formula	space group	system	functional	remark	result
OH-terminated α-cristobalite SiO2(101) with 4.9 single Si-OH groups per nm²	-	band of the rock of CH2 bonded to two C (the highest in wavenumber of 5 such; one mode per cell) at the reacting site after the step O-H* + Ir(EtCp)(cod) → O-Ir(cod)* + EtCpH (cod = 1,5-cyclooctadiene), simulation cell of 1.6 nm²	PBEsol	not checked against measurements; another conformer than in r2SCAN+rVV10; the product may have lower forms; rough, from few k-points	infrared intensity (per cell, summed over both in-plane directions) 7.5 km/mol
indium(III) antimonide	-	palladium interstitial	r2SCAN+rVV10 with HSE06 band edges	a lower state may be missing; a further charge may be stable; this method missed its lab check	only stable charge 0.00 e
hydroxyl-terminated wurtzite ZnO(0001) with bridging OH at a surface density of 5.6 nm⁻²	-	O atom (bonded to H and C, and to Zn of the surface; accepting an H bond from O, donating an H bond to O) of intact adsorbed acetylacetone (enol), surface coverage 0.92 nm⁻²	r2SCAN on r2SCAN+rVV10 geometries	the slab has an unscreened polarization field; at best metastable, as a reacted form is lower; a bond of the surface opens	Bader charge of O (ground state) -1.22 e; Bader charge of O (with the core hole, counting its charge) -0.77 e; adsorbate's gain of Bader electrons with the core hole (which overstates the charge transfer) 0.28
interface-adjacent O interstitial in the SiO2/GaN(1-100) heterostructure	-	distance to interface 1 = 0.5 Å, in a-SiO2, CN(Si) = 2 at q = 0, CN(Si) = 2 at q = -2	TASK	one site in one model; shallow levels aren't counted; the defect moves or rebonds away from this site	stable charge with the Fermi level at the VBM of GaN 0.00 e; stable charge with the Fermi level at the CBM of GaN -2 e
clean anatase TiO2(101) surface	-	C atom (bonded to N and 2 C; C-N 1.36 Å, C-C 1.40 to 1.41 Å) of intact adsorbed benzotriazole, surface coverage 0.86 nm⁻²	HSE06 ΔSCF on r2SCAN+rVV10 geometries	its lab check passed, but had no case like this	core-level C 1s binding energy (from the vacuum level of the adsorbate-free surface, calibrated to one measured line) 291.14 eV
ligand substitution reaction [V(H2O)6]³⁺ + NH2OH → [V(NH2OH)(H2O)5]³⁺ + H2O in water	-	ligand, in any protonation state: hydroxylamine	r2SCAN-D4/SMD//B3LYP-D4 with no outer waters	the same calculation in ωB97M-V/SMD missed its lab check; the method's mean absolute error on like measurements is 10.1 log units	log10 of the binding constant at 25 °C 10.4
amorphous Ga-Zn oxide (Ga:Zn = 2:1)	-	Ga atom (bonded to 4 O; 3.54 Å from the defect) at an O vacancy (charge +2; the missing O was bonded to 3 Ga; nearest metals Ga at 2.5 Å, Ga at 3.3 Å, Zn at 3.3 Å, Zn at 3.4 Å and Ga at 3.5 Å)	r²SCAN	such values missed their lab check; a learned potential made the glass; includes a lasting rearrangement of the glass	quadrupole coupling C_Q of ⁷¹Ga -20.2 MHz; field-gradient asymmetry η 0.09
LiF(100)	-	ligand transfer F* + SiBr(CH3)3 → Br* + SiF(CH3)3, which hands Br to a top Li atom (originally bonded to 5 F), cell area 1.18 nm²	ωB97M-V//r2SCAN+rVV10	not checked against measurements	adsorption energy before reaction (negative if bound) -0.32 eV; reaction energy (from the separated reactants to the adsorbed products, before desorption) 0.25 eV; reaction energy (from the separated reactants to the separated products, in the surface's lowest form found) -0.13 eV
Al2O3 on 4H-SiC(0001)	-	O vacancy (charge +2; 2.1 Å into the amorphous Al2O3 from the interface at the C face (000-1) of 4H-SiC; nearest its centre are Al at 1.7 Å, O at 1.9 Å and Al at 2.0 Å) in a stack	PBEsol on HSE06 geometries	atoms' shifts narrowly missed their lab check; one small model of the interface; includes a wider rearrangement of the stack	initial-state O 1s binding-energy shift caused by the defect (one atom 2.6 Å from the defect's centre) 0.79 eV; initial-state Al 2p binding-energy shift caused by the defect (one atom 2.6 Å from the defect's centre) 0.85 eV; initial-state O 1s binding-energy shift caused by the defect (one atom 2.9 Å from the defect's centre) 1.36 eV; initial-state Al 2p binding-energy shift caused by the defect (one atom 2.9 Å from the defect's centre) 0.22 eV; initial-state O 1s binding-energy shift caused by the defect (one atom 3.0 Å from the defect's centre) 0.57 eV; initial-state C 1s binding-energy shift caused by the defect (one atom 3.1 Å from the defect's centre) 1.02 eV
4H-SiC	P63mc	Mn on C's site, 4H polytype, quasi-cubic (k) C site, charge +2, 3 unpaired electrons, Mn relaxed off the site, like an interstitial beside a vacancy	HSE06 (partly with r2SCAN force constants) + T-matrix	not checked against measurements; the defect's scattering is probably a little low; a charged defect's resonance can depend on the cell's size; leaves out scattering by the defect's spin or reorientation; from a small supercell, whose images affect the defect strongly	lowest resonant phonon-scattering frequency (sharp or broad, from the scattering phase shifts) 4.1 THz
HfZrO4	Pc	N on O's site next to Sc on Hf's site, polar orthorhombic phase, Hf and Zr in alternate (001) planes, charge +1, spin 1/2, on the O site with 2 Hf and 1 Zr at a mean 2.11 Å, about C1 symmetry, nucleus: O with 1 N at 1.39 Å, 1 Hf at 2.20 Å, 1 Sc at 2.27 Å and 1 Zr at 2.44 Å, 1.39 Å from the atom with the most spin	PBEsol on HSE06 geometries	-	isotropic ¹⁷O hyperfine coupling a -4.58 MHz; axial ¹⁷O hyperfine coupling b (A∥ = a + 2b) -24.3 MHz; quadrupole coupling eQVzz/h of ¹⁷O -10.3 MHz; net spin on the atom (in its Voronoi cell) 0.143 electrons
aqueous-phase Ge–H bond breaking induced by NH2O⁻ in the GeH(SiH3)2–H cluster representing SiGe	-	explicit solvation by 3 extra waters, 1 molar etchant, direct channel, not via an adduct	B3LYP-D4/C-PCM	this method missed its lab check; ωB97M-V's barriers for Ge and SiGe are far above those from measured etch rates	Gibbs energy rise at 25 °C (between the two points that set ωB97M-V's barrier) 129.0 kJ/mol
β-gallium(III) oxide	#12	iridium-on-gallium substitution, charge +2, spin 1, on the Ga site with 6 O at a mean 2.00 Å, about Cs symmetry, nucleus: O with 1 Ir at 1.93 Å and 3 Ga at 1.94 to 2.22 Å, 1.93 Å from the atom with the most spin	HSE06	-	net p spin on the atom (in its PAW sphere) 0.070 electrons
clean Nb(110)	-	ordered monolayer of the carboxylic acid C19H38O2 (R-COOH → RCOO* + ½ H2, R = octadecyl), surface density 5.21 molecules per nm², 2 in each cell	rev-vdW-DF2	not checked against measurements	work function of the uncoated surface 4.68 eV
B4 Ta3	#71	(011)-oriented single crystal, current direction [100], completely diffuse boundary scattering at the surfaces	r2SCAN + a Boltzmann size-effect model	not checked against measurements; its bulk resistivity comes from a calculation that missed its lab check	square-wire resistivity at 295 K (5 nm wide) 24.7 μΩ cm; square-wire resistivity at 295 K (10 nm wide) 15.9 μΩ cm; square-wire resistivity at 295 K (20 nm wide) 11.6 μΩ cm
amorphous HfAl2O5	-	one Ar atom, at one cell's bottleneck, in a ring of 4 Al, 1 Hf and 5 O atoms, centred 1.84 Å from the nearest atom of the undisturbed glass, closest contact Ar to O 2.38 Å	r2SCAN+rVV10	not checked against measurements; a learned potential made the glass	barrier to permeation (highest point of the easiest path through the glass, relative to the free gas) 4.70 eV; zero-point correction to the barrier to permeation 0.04 eV
amorphous Ta2O5 with 4.7 OH per nm²	-	O atom (in C3H7AlO; bonded to C and Al) of the adsorbed product of the step O-H* + O-AlMe(OiPr)* → (O)2Al(OiPr)* + CH4 (earlier: AlMe2(OiPr) monomer binds at O-H and loses Me as CH4), coverage 0.79 per nm²	r2SCAN on r2SCAN+rVV10 geometries	one small patch, and a learned potential made the glass; the surface is metastable, as it has a lower form; the product may have lower forms	Bader charge of O (ground state) -1.41 e; Bader charge of O (with the core hole, counting its charge) -0.77 e; adsorbate's gain of Bader electrons with the core hole (which overstates the charge transfer) 0.13
Ru(C6H6)(chd) adsorbed on Al/Ru-terminated RuAl(110)	-	chd: 1,3-cyclohexadiene	detailed balance with unit sticking on optB88-vdW//rev-vdW-DF2	the same calculation in rev-vdW-DF2 missed its lab check on binding energies	log10 of the desorption rate constant in s⁻¹ (200 °C) 6.2; log10 of the desorption rate constant in s⁻¹ (300 °C) 8.1; log10 of the desorption rate constant in s⁻¹ (400 °C) 9.4
carbon	#227	carbon vacancy at the 30° Shockley partial dislocation core, Burgers vector 1/6⟨112⟩, line along ⟨110⟩, glide plane (111), core structure: glide set, with its core atoms paired along the line, one defect per 10.1 Å of line	HSE06 on r2SCAN geometries	not checked against measurements	most stable charge state (at the core, Fermi level at mid-gap) -1 e; most stable charge state (in the bulk, Fermi level at mid-gap) -1 e; transition level above the bulk valence band (+1/0, at the core) 0.75 eV; transition level above the bulk valence band (0/-1, at the core) 2.49 eV; transition level above the bulk valence band (-1/-2, at the core) 4.08 eV; transition level above the bulk valence band (+2/+1, in the bulk) 0.24 eV
gas-phase formation of Nb(CH3CH2O)Cl4 and HCl from NbCl5 and CH3CH2OH by protonolysis	-	-	ωB97M-V//ωB97X-D3(BJ)	-	Eckart tunneling factor at the highest transition state (100 °C) 1; Eckart tunneling factor at the highest transition state (200 °C) 1; Eckart tunneling factor at the highest transition state (300 °C) 1; Eckart tunneling factor at the highest transition state (400 °C) 1
an O vacancy with 2 N in place of 2 O beside it near the interface of amorphous SiO2 on amorphous InGaZnO4 (model 2)	-	0.5 Å into the amorphous InGaZnO4 from interface 2	r²SCAN	one site in one model; the glass itself may hold the carrier; involves a charge at which two N have bonded as N2 or its anion; the defect moves or rebonds away from this site; an unsure charge correction; the same calculation in HSE06 missed its lab check	transition level above valence band of amorphous InGaZnO4 (+6/+5) 0.34 eV
baddeleyite (zirconium dioxide)	-	strontium-on-zirconium substitution next to a vacant oxygen site, ground-state structure at each charge state q	DD-r2SCAN	the supercell may bias an open shell's anisotropy; not checked against measurements	lowest principal value of the elastic dipole (positive if it expands the crystal) (charge -1, Fermi level at the valence band top) 5.4 eV; middle principal value of the elastic dipole (positive if it expands the crystal) (charge -1, Fermi level at the valence band top) 10.8 eV; highest principal value of the elastic dipole (positive if it expands the crystal) (charge -1, Fermi level at the valence band top) 17.7 eV
tantalum monocarbide	#225	one Ar atom captured by the C monovacancy	PBEsol on rescaled r2SCAN geometries	not checked against measurements; the small cell strains the interstitial, raising its energy	log10 of the vacancies per host atom needed to trap half of the Ar (100 °C) -64.8; log10 of the vacancies per host atom needed to trap half of the Ar (400 °C) -35.6; log10 of the vacancies per host atom needed to trap half of the Ar (800 °C) -22.0
titanium monocarbide	#225	one S atom captured by the C monovacancy, S coordinated by 6 Ti, vacancy formation energy included, S referenced to S2 gas and removed C to elemental C	PBEsol on rescaled r2SCAN geometries	not checked against measurements	solution energy (without zero-point energy) -1.12 eV; solution energy (with zero-point energy from r2SCAN) -1.06 eV